[r²SCAN+rVV10] w-GaN:Lu with Lu at 8.33% of cation sites, 0% biaxially strained (0001) film, disorder represented by a single Ga44Lu4N48 SQS, concerted polarization flip through the flat-layered hexagonal structure: anion switching displacement relative to the cations (mean) = 1.262 Å, average effective charge carried by an anion during switching = -2.98 e
[r²SCAN-D4//ωB97X-D3(BJ)] gas-phase dissociative electron attachment e⁻ + Ta(NMe2)5 → Ta(NMe2)4 + NMe2⁻ (remark: not checked against measurements): reaction threshold energy from thermochemistry at 0 K = 2.40 eV
[DFT-PBEsol] (0001) surface of β-Si3N4 bearing 6.0 NH2 and 6.0 NH per square nanometer, band of the scissor of NH2 bonded to Si (6 modes per cell) at the reacting site after the step N-H* + MoF6 → N-MoF5* + HF, supercell cross-section 1.5 nm² (remark: not checked against measurements; the product may have lower forms; rough, from few k-points): sum of the two in-plane components of the infrared intensity per cell = 61 km/mol
[LAK on r²SCAN geometries] low-density amorphous structure of InGaZnO4 at 4.75 grams per cubic centimetre, O atom (bonded to 2 In, 1 Ga and 1 Zn; 3.30 Å from the defect) at an O vacancy (charge +2; the missing O was bonded to 1 In and 2 Ga; nearest metals In at 2.0 Å, Ga at 2.7 Å, Ga at 3.0 Å, Ga at 3.2 Å and Ga at 3.7 Å) (remark: such values missed their lab check; a learned potential made the glass; includes a lasting rearrangement of the glass): ¹⁷O QCC (C_Q) = 2.47 MHz
[DFT (LDA)] wurtzite GaN with Mg on 16.7% of the cation sites and Si on 16.7% of the cation sites, (0001) film at +2% biaxial strain, one quasi-random Ga32Mg8Si8N48 cell, single domain (remark: not checked against measurements): C11 = 307 GPa, C12 = 103 GPa, C13 = 95 GPa, C33 = 320 GPa, C44 = 96 GPa
[rev-vdW-DF2] CH3N(CH3)CH2CHN(CH2)CH3 on Si-terminated NiSi2(111) (remark: this method missed its lab check): formation energy relative to CH4(g), NH3(g) and H2(g) = 5.24 eV
[rev-vdW-DF2] RhCl(CO)2* dissociation to Rh(CO)2* + Cl* on CO/Rh(111) with 7.9 CO species/nm², cell cross-section 1.01 nm^2 (remark: this method missed its lab check on clean surfaces' barriers; the barrier may be too high, as the path starts above the reactants' lowest state; the layer rearranges into a higher form than its reference, and a lower one may exist; any barrier to entering the layer is left out): transition-state energy referenced to the vapor-phase reactant = -1.76 eV
[rev-vdW-DF2] Al(tBu)3 adsorbed on bare Cu(111), intact molecule, surface coverage 0.67 nm^-2 (remark: the same calculation in r2SCAN+rVV10 missed its lab check): adsorption energy (negative if bound) = -0.88 eV
[DFT (r2SCAN)] H_i point defect near the interface of a-SiO2 on a-InGaZnO4, 0.6 Å into the amorphous InGaZnO4 from interface 2, bonded to 1 O at charge +1, bonded to 1 O at charge -1, Fermi level at the VBM of amorphous InGaZnO4, against H2 molecules (remark: one site in one model; probably a metastable form; not checked against measurements): formation energy of the 0 charge state = 2.12 eV
[PBE0-D3(BJ)//ωB97X-D3(BJ)] gaseous MgH(OEt), name: ethoxohydridomagnesium (remark: not checked against measurements): vertical IE = 9.26 eV, adiabatic ionization energy = 8.77 eV, AEA = 0.35 eV, VDE of the anion = 0.90 eV
[ωB97M-V//ωB97X-D3(BJ)] Sc(SiH3)Cl2⁻(g) → ScCl2(g) + SiH3⁻(g) (remark: not checked against measurements; unsure, as CCSD(T) disagrees): ΔE_diss(0 K) = 2.89 eV
[ωB97X-D3(BJ)] gaseous BaI2⁺, doublet, rearranged, cation of: barium diiodide: zero-point energy correction = 0.027 eV
[r²SCAN+rVV10] bare TiSi2 (C54) (001), reaction MoO2Cl2 → MoO2Cl* + Cl* at a full inhibitor layer of ethanol (bound by EtOH → C2H5O* + H*; 5.1 per nm²), less one molecule per cell,, simulation cell cross-section 1.57 nm² (remark: not checked against measurements; other bonds change too; the inhibitors move aside, over an unknown barrier; the slab has a lower form): reaction energy from the separated reactants to the adsorbed products = -2.47 eV
[r²SCAN ΔSCF] diamond-cubic germanium, N–S defect pair (N_{Ge}–S_{Ge}), at the measured lattice, charge +1, atom: N with 3 Ge at 1.94 to 1.95 Å, part of the defect (remark: such values missed their lab check; one k-point can split like atoms by about 0.3 eV): N 1s core-level binding energy shift relative to substitutional N on the Ge site in charge state -1 = 0.57 eV, initial-state component of the N 1s XPS chemical shift, referenced to nitrogen substituting for germanium in the -1 charge state = 0.47 eV, final-state contribution to the N 1s core-level shift relative to N on the Ge site in charge state -1 = 0.10 eV
[r²SCAN on r²SCAN+rVV10 geometries] bare Ru(0001), C atom (bonded to 2 H and 2 C; 3.4 Å above the adsorbate-free surface's top heavy atom) of intact adsorbed HexSH, coverage 0.99 per nm² (remark: at best metastable, as a reacted form is lower): Bader effective charge of carbon in the ground state = 0.08 e, Bader charge on core-ionised C, counting the hole's positive charge = -1.05 e, extra electrons in the adsorbate's Bader volumes with the core hole relative to the ground state (overestimate of charge transfer) = 0.49
[HSE06-D3(BJ)//r²SCAN+rVV10] clean bixbyite In2O3(111), reaction In* + HfCl4(g) → [1 Hf in In's place, with 1 Cl adsorbed]* + InCl3(g) at a top In atom (originally bonded to 5 O), 1.78 nm^2 surface supercell (remark: not checked against measurements): ΔE of the conversion reaction = -2.31 eV
[DFT (r2SCAN)] Ca-doped AlN in the planar-constrained layered hexagonal phase (18.8% cation substitution, compensating vacancies at 6.25% of N sites), σ = 0, single SQS configuration, Al39Ca9N45 (remark: not checked against measurements): total energy difference with respect to the wurtzite phase = 185.3 meV per formula unit
[DFT (r2SCAN)] silicon-doped wurtzite Al0.75Sc0.25N (6.25% of the cation sites) with 2.08% compensating cation vacancies, (0001)-oriented film at +3% biaxial strain, single Al32Sc12Si3N48 special quasirandom structure (remark: the same calculation in r2SCAN+rVV10 missed its lab check; functionals disagree widely): squared thickness-mode coupling factor k_t² = 31.1 %
[r²SCAN+rVV10] one Mn atom on a free-standing pristine WSe2 monolayer with the trigonal prismatic 1H structure (remark: not checked against measurements; assumes that the spin changes freely): cross-layer diffusion barrier starting at the landing site = 1.02 eV
[RPBE] cubic cobalt in Fm-3m, No. 225, interstitial F (F_{i}), ferromagnetic state, in equilibrium with 1 bar HF and 1 bar H2, in the absence of compound formation (remark: not checked against measurements): common logarithm of the equilibrium F-to-host atom ratio in solid solution at 100 °C = -59.1, common logarithm of the equilibrium F-to-host atom ratio in solid solution at 400 °C = -34.7, common logarithm of the equilibrium F-to-host atom ratio in solid solution at 800 °C = -23.3
[transition-state theory on HSE06-D3(BJ)//r²SCAN+rVV10] amorphous Al2O3 surface bearing 7.2 OH groups per nm², reaction Mo(cht)(CO)3 → Mo(cht)(CO)2* + CO (Mo(cht)(CO)3 = tricarbonyl(cycloheptatriene)molybdenum) at a full inhibitor layer of (dimethylamino)trimethylsilane (bound by SiMe3(NMe2) + H* → SiC3H9* + C2H7N; 2.7 per nm²), less one molecule per cell,, at a gas pressure of 10 Pa, in a 1.11 nm² simulation cell (remark: not checked against measurements; an unconfirmed saddle; one patch of a glass that a learned potential made; the slab has a lower form; with estimated vibrations): Arrhenius activation energy of the reaction from the adsorbed state at 250 °C = 1.76 eV, log10 of the rate constant from the adsorbed state in s⁻¹ at 250 °C = -3.9, decadic logarithm of the reverse reaction rate constant, k in s⁻¹, at 250 °C = 2.9, log10 of the reactive uptake coefficient at 250 °C = -14.2
[RPBE] N at the coincidence interface of Rh(111) with N-terminated wurtzite AlN(000-1), Γ = 1/0.75 atoms/nm², 4:3 interface supercell, twisted by 30°, AlN lattice strained -0.1% and -0.1% (remark: the same calculation in r2SCAN missed its lab check; an idealized interface, with no sites tried inside the AlN): solute-induced change in the work of separation per solute atom in the Rice-Wang model, solute on the Rh side after fracture (negative = embrittling) = -1.56 eV
[transition-state theory on r²SCAN+rVV10] a single Co adatom on bare α-quartz SiO2(0001), closed by siloxane bridges (remark: this method missed its lab check on barriers; a lower route may have been missed; the saddle is unconfirmed): single-path hopping rate in the second most favourable direction at 25 °C = 9.3e+09 s⁻¹, single-path hopping rate in the second most favourable direction at 100 °C = 3.1e+10 s⁻¹, single-path hopping rate in the second most favourable direction at 250 °C = 1.2e+11 s⁻¹
[r²SCAN+rVV10] the (111) surface of polar orthorhombic (Pca21) Hf0.5Zr0.5O2, polar axis c, with water at a chemical potential of -1.5 eV from a free molecule's energy at 0 K, lowest termination found, mean of both sides, with OH⁻ added on the polarization's positive face and H⁺ added on its negative one (remark: this method missed its lab check): surface energy = 1.49 J/m²